Calculated properties

We ran DFT (r2SCAN) on Ti₅NbPt₂ (P-4m2) and found that its interband imaginary permittivity ε″ at 3 eV is 10 and its interband imaginary permittivity ε″ at 5 eV is 12.
When MgRh₂In₂ (Imma) is calculated with DFT (r2SCAN), the interband imaginary permittivity ε″ at 3 eV is 8.3 and the interband imaginary permittivity ε″ at 5 eV is 7.7.